formula, symmetry, system, method, remark, result
rhombohedral TiBaO3, -, "point defect Au_Ba, Δμi = 0 for all elements, relative to the elemental phases", HSE06, not checked against measurements, formation energy with Fermi level in mid gap 8.45 eV; most stable charge with Fermi level in mid gap -1 e; formation energy with Fermi level at valence band top (charge +3) 6.28 eV; formation energy with Fermi level at valence band top (charge +1) 6.43 eV; formation energy with Fermi level at valence band top (charge -1) 10.53 eV
ordered Mg0.125Zn0.875Se, F-43m, "point defect Au_Mg, ordered structure, atoms exchanged with the bulk elements", HSE06, not checked against measurements, formation energy with Fermi level in mid gap 3.49 eV; most stable charge with Fermi level in mid gap -1 e; formation energy with Fermi level at valence band top (charge +1) 3.60 eV; formation energy with Fermi level at valence band top (charge 0) 3.79 eV; formation energy with Fermi level at valence band top (charge -1) 4.74 eV
cuprite (Cu2O), -, "point defect Pt_i, Δμi = 0 for all elements, relative to the elemental phases", r²SCAN with HSE06 band edges, a lower state may be missing; not checked against measurements, formation energy with Fermi level in mid gap 2.46 eV; most stable charge with Fermi level in mid gap 0.00 e
Pb2ZrTiO6, R3m, "Rh on Ti's site, with the pure elements as reservoirs", HSE06, a hybrid suits this metal reservoir poorly; not checked against measurements, formation energy with Fermi level in mid gap 6.94 eV; most stable charge with Fermi level in mid gap -1 e; formation energy with Fermi level at valence band top (charge +4) 6.49 eV; formation energy with Fermi level at valence band top (charge +1) 7.21 eV; formation energy with Fermi level at valence band top (charge 0) 7.91 eV; formation energy with Fermi level at valence band top (charge -1) 8.90 eV
ordered Mg0.5Zn0.5O, Pmc2_1, "point defect Cu_i, ordered structure, atoms exchanged with the bulk elements", HSE06, a lower state may be missing; not checked against measurements, formation energy with Fermi level in mid gap 2.16 eV; most stable charge with Fermi level in mid gap 1 e; formation energy with Fermi level at valence band top (charge +2) -0.77 eV; formation energy with Fermi level at valence band top (charge +1) 0.23 eV
ordered Hf0.5Zr0.5O2, P-1, "point defect Be_Zr, ordered structure, atoms exchanged with the bulk elements", r²SCAN with HSE06 band edges, not checked against measurements, formation energy with Fermi level in mid gap 5.79 eV; most stable charge with Fermi level in mid gap -2 e
Ga3AlP4, P-43m, "interstitial Ti, an ordered alloy, with the pure elements as reservoirs", HSE06, a lower state may be missing; a hybrid suits this metal reservoir poorly; not checked against measurements, formation energy with Fermi level in mid gap 1.43 eV; most stable charge with Fermi level in mid gap 1 e; formation energy with Fermi level at valence band top (charge +3) -0.65 eV; formation energy with Fermi level at valence band top (charge +2) -0.50 eV; formation energy with Fermi level at valence band top (charge +1) 0.28 eV; formation energy with Fermi level at valence band top (charge 0) 2.39 eV
ordered In0.25Al0.75As, P-43m, "point defect Au_In, ordered structure, atoms exchanged with the bulk elements", r²SCAN with HSE06 band edges, not checked against measurements, formation energy with Fermi level in mid gap 2.13 eV; most stable charge with Fermi level in mid gap -1 e